Within HISS, orthorhombic Lu2Pt2Al [Immm] (on the lattice of Lu2Ni2Al) is found to have a calculated VBM–CBM gap of 0.00 eV.

Within r2SCAN+D3(BJ), monoclinic ordered TiPtS3Te0.5Se0.5 [Cm] (remark: without LO-TO splitting) is found to have an ω_max(Γ) of 433 cm^-1.